Compound & System & Theory & Remark & TS energy vs. gas-phase reactant [eV] \\
\hline
HCOOH* dissociation to HCO* + OH* on Ru(0001) with 2.5 acac/nm² preadsorbed & 1.59 nm² cell, acac: acetylacetonate & r²SCAN+rVV10//rev-vdW-DF2 & the same calculation in rev-vdW-DF2 missed its lab check on clean surfaces' barriers; any barrier to entering the layer is left out & -0.70 \\